Simulation summary

1. CrSiTeO8 (C2221): r²SCANh theoretical E_g^dir 3.48 eV, theoretical band gap in the presence of spin-orbit coupling 3.39 eV, volumetric mass density 3.19 g/cm³, decomposition energy (negative if stable) 109 meV atom⁻¹
2. NiSY2 (Cmcm), neutral missing S atom (v_S), S-rich: r2SCAN meta-GGA formation enthalpy 4.92 eV
3. (20-1)-oriented O12Pd3Ta2Ti2 surface (C2/m): r²SCAN+U surface energy per unit area 1.03 J m⁻²
4. ordered SnTe0.5Se0.5 (Pmc21): r2SCAN meta-GGA enthalpy of formation -0.35 eV per atom